Simulation summary

BaTe3 (Cmcm) by LDA => K_0 19 GPa